First-principles data

Within revPBE, B2 WMo [Pm-3m] is found to have a computed electronic band gap of 0.00 eV. monoclinic B<sub>2</sub>NP [#8] (-0.75% uniaxial strain along [010]) was studied in PBE+D3(BJ), where its computed electronic band gap equals 0.00 eV. Within PW91, Ti2CS [P63/mmc] is found to have a computed electronic band gap of 0.00 eV. Experiment gives it a band gap of 0 eV (MAX phase, a metal, no gap). Within PBEsol, tetragonal yttrium ruthenium germanide (YRu<sub>2</sub>Ge<sub>2</sub>) [#139] is found to have a computed electronic band gap of 0.00 eV.